{"compound": "monoclinic TiSiGe", "space_group": "P2/c", "system": "(001) facet, 12.0 Å thick", "method": "PBEsol", "surface formation energy [J/m2]": 1.9}
{"compound": "hexagonal CuBaP", "space_group": "P6_3/mmc", "system": "(11-20) facet, 4.2 Å thick", "method": "PET-OMAD-S (machine-learned potential)", "surface formation energy [J/m2]": 0.7}